Calculated properties

Formula  Space group  System  Method  Remark  Electron band mass [mₑ]
ScO<sub>2</sub> (scandium dioxide)  C2/m, #12  (001) plane strained biaxially by +2.4%  HSE  doubtful: the k-points may have missed a band edge, or a crossing of bands  1.56